Calculated properties

PBE gives an ultrathin sheet of CuSr2O2I2 (-0.5% biaxial strain in its plane) a strain energy per atom of 0.551 meV/atom. SevenNet-l3i5 (machine-learned potential) gives HfTiN2 [Pmmn] (+2.4% shear strain between [010] and [001]) a strain energy per atom of 1.593 meV/atom and a shear component of the stress tensor of 1.984 GPa. GFN1-xTB (tight binding) gives SiC3 [R3m] (+1.5% biaxial strain in the (0001) plane) a strain energy per atom of 6.676 meV/atom and an avg. in-plane stress (+ = tension) of 8.371 GPa. PET-OMat-S+D3(BJ) (machine-learned potential) predicts that GeSi4C5 [I-4m2] (+2.4% uniaxial strain along [110]) has a strain energy per atom of 6.180 meV/atom and a uniaxial stress σ (positive in tension) of 7.845 GPa.